At the mBEEF level, a neutral Mg monovacancy in RbNaMg2Bi2 (No. 99) (24-atom cell, from the pure elements) (remark: doubtful: it includes the strain energy of another functional's geometry) shows a defect formation energy of 1.95 eV.
At the r²SCAN+D3(BJ) level, Sn3GeP4 (C2/m) shows an energy of formation of 0.05 eV/atom.
At the PBEsol level, a (001) slab of calcium metavanadate (CaV2O6) (No. 15) (11.1 Å film) shows a calculated band gap of 2.56 eV.
According to WC, Sc6RuTeSe (No. 174) (remark: doubtful: it includes the strain energy of another functional's geometry) has an energy of mixing from Sc6RuSe2 and Sc6RuTe2 in the P-62m structure of 5.472 meV/atom.
At the HSE06 level, Co3CuAu5In6 (Cm) (far pair) (remark: doubtful: it includes the strain energy of another functional's geometry) shows an interaction energy of the pair (negative for attraction) of -0.781 eV.
According to HSE06, a (100)-cut slab of Sc2PdSi2 (about 13 Å thick (on the ordered crystal's own axes), with Lu for the outermost Sc) has a work function of 3.41 eV.
At the r²SCAN level, N at the Se position in La5GaSe4 (No. 87) (1 in 12) shows a lattice constant a of 9.683 Å, a lattice constant c of 6.086 Å, a mean distance from the doped site to its 6 nearest neighbours of 2.789 Å and a change in volume per atom of -2.358 %.
According to HSE06, a (010) slab of W2CoNi (No. 12) (8.3 Å film) (remark: doubtful: it includes the strain energy of another functional's geometry) has a surface energy of 2.62 J/m2.
At the PET-MAD-S 1.6+D3(BJ) (machine-learned potential) level, Bi2Sb4Se3Te6 (No. 8) (remark: without LO-TO splitting) shows a top optical phonon of 177 cm-1.
At the r²SCAN level, the (100) surface of Rb2TiCl4Br2 (I4/mmm) (3.6 Å film) shows a surface energy of 0.13 J/m2.
According to r²SCAN+D3(BJ), a neutral S monovacancy (site 2 of 5) in TiSn3S5Se3 (No. 1) (24-atom cell) has a density of states within about 0.4 eV of the Fermi level of 0.133 states/eV per atom.
According to HSE06, a (10-10) slab of MgPb3S4 (No. 166) (3.5 Å film) has a calculated smallest direct gap of 1.061 eV.